First-principles data

When the reaction O-AlH2(NEtMe2)* + H2O → O-AlH(OH)(NEtMe2)* + H2 (co-reactant's ligand exchange; following O-H* + AlH3(NEtMe2) → O-AlH2(NEtMe2)* + H2; the grafted Al is bonded to one O of the surface) on OH-terminated α-cristobalite SiO2(101) with 4.9 OH nm⁻² as single silanols (calculated in a cell of 1.63 square nanometers) is calculated with transition-state theory on HSE06-D3(BJ)//r2SCAN+rVV10 (remark: r2SCAN+rVV10 missed its lab check on barriers), the log10(r/s⁻¹) per free site from the gas at 1 Torr and 100 °C is 2.6, the log10(r/s⁻¹) per free site from the gas at 1 Torr and 200 °C is 2.4, the log10(r/s⁻¹) per free site from the gas at 1 Torr and 300 °C is 2.2, the log10(r/s⁻¹) per free site from the gas at 1 Torr and 400 °C is 2.1, the log10 k for the surface reaction of the adsorbed reactant (k in s⁻¹, 100 °C) is 4.2 and the log10 k for the surface reaction of the adsorbed reactant (k in s⁻¹, 200 °C) is 5.8.
We ran transition-state theory on HSE06-D3(BJ)//r2SCAN+rVV10 with a ωB97M-V cluster correction on the reaction Si2Cl6(g) + H* → SiCl3* + SiHCl3(g) (exchange with a surface group; the two bonds swap partners) at a surface Ge atom on Ge(111):H (cell cross-section 1.25 nm² parallel to the surface) (remark: not checked against measurements) and found that its log10(rate/s⁻¹) per free site from the gas at 1 Torr, 300 °C is -14.8, its log10(rate/s⁻¹) per free site from the gas at 1 Torr, 400 °C is -12.4, its log10(rate/s⁻¹) per free site from the gas at 1 Torr, 500 °C is -10.7, its log10 k (s⁻¹) for barrier crossing from the adsorbed state, 300 °C is -6.4, its log10 k (s⁻¹) for barrier crossing from the adsorbed state, 400 °C is -3.6 and its log10 k (s⁻¹) for barrier crossing from the adsorbed state, 500 °C is -1.5.